Computed values

* gas-phase dissociative ionization e⁻ + isoprene → CH3CCH2 + C2H3⁺ + 2 e⁻, parent molecule: 2-methyl-1,3-butadiene: B2GP-PLYP-D3(BJ)//ωB97X-D3(BJ) (remark: this method's mean absolute error is over its lab check's limit) 0 K thermochemical threshold energy 13.35 eV
* a-HfO₂ (6.7 OH/nm²), C atom (bonded to N and 2 C; one of 2 alike) of intact adsorbed benzotriazole, coverage 0.84 per nm²: r2SCAN on r2SCAN+rVV10 geometries (remark: one small patch, and a learned potential made the glass) Bader charge on C in the ground state 0.51 e, Bader charge of C with the core hole (hole charge included) -0.83 e, adsorbate's uptake of Bader electrons in response to core ionisation (overstates the charge transfer) 0.14, initial-state ΔBE(C 1s) range across like atoms (max − min) 0.34 eV
* a-In-Zn-O (cation ratio In:Zn = 1:2), Zn atom (bonded to 4 O; 3.44 Å from the defect) at an O vacancy (charge 0; the missing O was bonded to 2 In and 2 Zn; nearest metals In at 2.0 Å, Zn at 2.0 Å, Zn at 2.1 Å, In at 2.4 Å and Zn at 3.4 Å): r²SCAN (remark: such values missed their lab check; a learned potential made the glass; it may ionize in a larger cell) ⁶⁷Zn quadrupolar coupling constant C_Q 16.8 MHz, EFG tensor asymmetry 0.83
* gas-phase reaction GeF4 + NH3 → GeF3(NH2) + HF: r2SCAN-D4//PBE0-D3(BJ) (remark: not checked against measurements; the barrier from the reactants' complex may be much higher) enthalpy of activation at 298 K (one step, relative to separated reactants) 25.1 kJ/mol
* Si, carbon–carbon complex (Cᵢ–C_{Si}), in its lowest form at each charge: HSE06 shift of the defect formation energy on -1.5% hydrostatic volume change, q = -1, Fermi level pinned at the valence band maximum -84 meV, shift of the defect formation energy on +1.5% hydrostatic volume change, q = -1, Fermi level pinned at the valence band maximum 80 meV, change in defect formation energy at -1% strain under uniaxial stress along [110] for charge state -1, most favorable orientation, Fermi level at the VBM -206 meV, change in defect formation energy at +1% strain under uniaxial stress along [110] for charge state -1, most favorable orientation, Fermi level at the VBM -75 meV
* adsorbed SiCl₂ on Rh(211): rev-vdW-DF2 (remark: this method missed its lab check on binding energies; some starts fell apart, so it may be short-lived) harmonic Gibbs free energy of adsorption at 10 Pa and 200 °C -2.56 eV, harmonic Gibbs free energy of adsorption at 10 Pa and 300 °C -2.30 eV, harmonic Gibbs free energy of adsorption at 10 Pa and 400 °C -2.05 eV
* clean (0001) surface of ruthenium, Cl atom (bonded to Zr, and to 2 Ru of the surface; one of 2 alike) of intact adsorbed ZrCl4, coverage 0.99 per nm²: RPBE ΔSCF on r2SCAN+rVV10 geometries (remark: not checked against measurements) Cl 2p3/2 binding energy plus the adsorbate-free surface's work function minus the 2p3/2 binding energy of Cl bonded to Zr in gaseous ZrCl₄ -1.99 eV
* antipolar o-Hf₀.₅Zr₀.₅O₂ (Pbca) with 18.8% Er cation substitution compensated by 4.69% vacancies on the O sublattice, stress-free, one quasi-random Hf13Zr13Er6O61 cell: r2SCAN+rVV10 (remark: the antipolar phase is strongly distorted; a more distorted form of the stress-free antipolar phase is lower) average Bader charge of Er 2.21 e, average Bader charge of Hf 2.72 e, average Bader charge of Zr 2.69 e, average Bader charge of O -1.37 e
* gas-phase dissociative electron attachment e⁻ + TiCpBr2 → TiCpBr + Br⁻: B2GP-PLYP-D3(BJ)//ωB97X-D3(BJ) (remark: not checked against measurements) 0 K thermochemical threshold energy 0.62 eV
* a-Ga-Zn-O (cation ratio Ga:Zn = 1:5), Zn atom (neighbours O at 1.89, 1.93 and 1.99 Å; H at 1.81 Å; nearest metal Zn at 3.01 Å; 1.76 Å from the defect) at an O vacancy holding one H (charge -1; as H on metal; the missing O was bonded to 4 Zn; nearest metals Zn at 1.8 Å, Zn at 1.8 Å, Zn at 2.2 Å, Zn at 2.7 Å and Zn at 3.3 Å): r²SCAN (remark: such values missed their lab check; a learned potential made the glass; metals trap two of the electrons, and in HSE06 such forms are almost never as stable as charge +1; the sign means little, as η is near 1) ⁶⁷Zn quadrupolar coupling constant C_Q -18.7 MHz, EFG tensor asymmetry 0.94
* EtI adsorbed on α-cristobalite SiO2(101) with 4.9 single silanols per nm², coverage 0.61 per nm², intact: HSE06-D3//r2SCAN+rVV10 (remark: the same calculation in r2SCAN+rVV10 missed its lab check) adsorbate binding energy E_b (more negative = stronger binding) -0.59 eV
* bare NiSi(010), in the setting Pnma, whose b is the shortest axis, surface Ni atom (bonded to H and 4 Si, and to Si of the adsorbate; 0.1 Å above the adsorbate-free surface's top heavy atom) beside reacted SiH2 (split into SiH (on Ni and Si) and H (on Ni)), coverage 0.89 per nm²: RPBE ΔSCF on r2SCAN+rVV10 geometries (remark: its lab check passed, but had no case like this; the thin slab distorts; the surface is metastable, as it has a lower form; its calibration, in a metal, may not carry over; other products may be lower) Ni 2p3/2 core-level binding energy relative to E_F (calibrated against one experimental peak) 853.45 eV
* Ti at the bcc Mo Σ19(116)[11̄0] STGB, substituting for Mo, 3.27 solute atoms per nm²: PBEsol + Landauer transport (remark: the same calculation in r2SCAN missed its lab check on pure metals' clean boundaries; may not be converged) solute-induced increase in specific grain boundary resistance -0.111 fΩ m², specific resistance (resistance × area) 0.709 fΩ m², average reflection probability R 47.5 %, Landauer conductance per unit area 0.6698 ×10¹⁵ S/m²
* substrate-free alpha-Al₂O₃ film (R3̄c corundum) with (011̄2) orientation and 8 layers of cations, indexed on a 4.8 × 4.8 × 13.0 Å cell, in-plane lattice relaxed, with areas as cut, bare: PBEsol on r2SCAN+rVV10 geometries (remark: not checked against measurements) surface energy γ (mean of both faces) 1.84 J/m², energy relative to the bulk α (corundum, R-3c) phase 348.4 meV per cation, magnitude of the vacuum-level offset between the two faces 0.00 eV
* N₂/NiAl(110) with mixed Al/Ni termination: r2SCAN+rVV10//rev-vdW-DF2 (remark: the same calculation in rev-vdW-DF2 missed its lab check on binding energies) harmonic Gibbs free energy of adsorption at 10 Pa and 200 °C 0.85 eV, harmonic Gibbs free energy of adsorption at 10 Pa and 300 °C 1.07 eV, harmonic Gibbs free energy of adsorption at 10 Pa and 400 °C 1.28 eV
* an SnS-type monolayer of GeSe, at +2% strain along the armchair axis with the other axis held, uniform polarization reversal at fixed lattice, s is the path length over all atoms: r2SCAN+rVV10 (remark: not checked against measurements) metal off-centering along the armchair direction at s = 0.21 Å 0.53 Å, metal off-centering along the armchair direction at s = 0.43 Å 0.38 Å, metal off-centering along the armchair direction at s = 0.65 Å 0.23 Å, metal off-centering along the armchair direction at s = 0.98 Å 0.04 Å, metal off-centering along the armchair direction at s = 1.28 Å 0.00 Å
* ligand dissociation Sc(N(CH₃)₂)* → Sc* + N(CH₃)₂* on the mixed Al/Sc-terminated (111) face of Al₃Sc: r2SCAN+rVV10//rev-vdW-DF2 (remark: this method puts whole depositions too far uphill) ΔE of reaction with adsorbates at infinite separation 1.03 eV
* free-standing monolayer phosphorene: r2SCAN+rVV10 with spin–orbit coupling (remark: such values missed their lab check) absolute valence band edge energy on the vacuum scale -5.20 eV
* reaction HCl + Si(OH)₃(OGe(OH)₃) → Si(OH)₄ + GeCl(OH)₃ in aqueous solution, undissociated molecules at 1 mol/L in pure water, no explicit solvent: DLPNO-CCSD(T)/CBS//B3LYP-D4 plus ωB97M-V/SMD solvation (remark: checked against only a few measurements) ΔG of reaction (25 °C) -29.3 kJ/mol
* intermediate in the gas-phase ligand-exchange reaction VOCl₃ + BH₃ → VH(O)Cl₂ + BH₂Cl, singlet, with both the old and the new bonds: ωB97X-D3(BJ) V–Cl distance (bond broken in the reaction) 2.31 Å, V–Cl Mayer BO (bond cleaved in the reaction) 0.66, B–H distance (bond broken in the reaction) 1.29 Å, B–H Mayer BO (bond cleaved in the reaction) 0.52, r(V–H) for the bond made in the reaction 1.77 Å, V-H MBO (bond formed on reaction) 0.42
* substitutional Ge at a top-layer Si site of the Si-terminated NbSi₂(101̄2) surface: rev-vdW-DF2 (remark: this method missed its lab check on pure metals) substitution energy of Ge for Si relative to bulk Ge and bulk Si -0.19 eV, energy of the impurity at this site relative to the same kind of site 4.1 Å deep (negative means more stable here) -0.58 eV
* tetragonal P42/nmc Hf₀.₅Zr₀.₅O₂ with Sc substituting 6.25% of the cation sites and F substituting 3.12% of the anion sites, stress-free, one quasi-random Hf15Zr15Sc2O62F2 cell: HSE06 (remark: not checked against measurements) computed electronic band gap (counting any defect levels) 5.99 eV
* Al₀.₇₅Sc₀.₂₅N (wurtzite), Y content 8.33% of cation sites, (0001) film at +3% biaxial strain, one quasi-random Al32Sc12Y4N48 cell: LDA (remark: the same calculation in r2SCAN+rVV10 missed its lab check) electromechanical coupling factor kt² 39.0 %
* interstitial H atom close to the interface of amorphous HfO₂ with single-layer WSe₂, 6.7 Å into the amorphous HfO2 from interface 2, bonded to 1 O at charge +1, bonded to 2 Hf at charge -1: HSE06+D3(BJ) (remark: one site in one model; shallow levels aren't counted) q_stable at E_F = E_V(monolayer WSe₂) 1 e, net charge of the most stable defect state when the Fermi level is aligned with the CBM of the WSe₂ monolayer -1 e